compound & space group & case & functional & remark & result \\
\hline
zincblende gallium arsenide & - & oxygen substitutional on arsenic adjacent to a missing gallium atom (OAs–VGa), charge 0, spin 1, about Cs symmetry, nucleus: As with 3 Ga at 2.44 to 2.46 Å, with the most spin, mean of 2 alike & DD-PBE0 on HSE06 geometries & - & quadrupole coupling eQVzz/h of ⁷⁵As 50.8 MHz; net spin on the atom (in its Voronoi cell) 0.351 electrons \\
aqueous [RuF₅(OH)]²⁻ ion & - & octahedral structure, 2S + 1 = 3 & ωB97M-V/SMD//B3LYP-D4 with no outer waters & - & lowest Wiberg bond order from Ru to F 0.37; highest Wiberg bond order from Ru to F 0.53; Wiberg bond order from Ru to hydroxide 0.67 \\
clean C54-TiSi₂(001) surface & - & inhibitor layer of (dimethylamino)trimethylsilane (bound by SiMe3(NMe2) → SiC3H9* + C2H6N*), surface cell area 1.57 nm² & r²SCAN+rVV10 & this method missed its lab check on layers' densities and losses; its electronic state is in doubt; the slab has a lower form & reaction energy per added molecule (from 1.3 to 1.9 per nm²) -0.41 eV \\
monoclinic zirconia & P2₁/c & carbon in an interstitial position (Cᵢ), charge -1, spin 1/2, about C1 symmetry, nucleus: O with 4 Zr at 2.13 to 2.34 Å, 2.62 Å from the atom with the most spin & r²SCAN on HSE06 geometries & this charge is never the stable one; in a test radical the isotropic part was over 25% off the all-electron value & isotropic ¹⁷O hyperfine coupling a -6.30 MHz; axial ¹⁷O hyperfine coupling b (A∥ = a + 2b) -3.16 MHz \\